Compound; Symmetry; Case; Method; Remark; Result
reaction CH2C(CH)N* + O* → CHC(CH)N* + OH* on the Mo(111) surface; -; -; optB88-vdW//rev-vdW-DF2; the same calculation in rev-vdW-DF2 missed its lab check; activation barrier from the separately adsorbed reactants 1.59 eV
4H-SiC; P63mc; Cl on C's site next to a vacancy of Si, 4H polytype, charge 0, spin 1/2, on the hexagonal site of C and the quasi-cubic site of Si, about C1 symmetry, nucleus: Si with 4 C at 1.84 to 1.90 Å, 1.84 Å from the atom with the most spin, the lower in isotropic coupling's size of 2 such; PBEsol on HSE06 geometries; the isotropic part lacks core polarization; "isotropic ²⁹Si hyperfine coupling a 17.7 MHz; axial ²⁹Si hyperfine coupling b (A∥ = a + 2b) -0.92 MHz"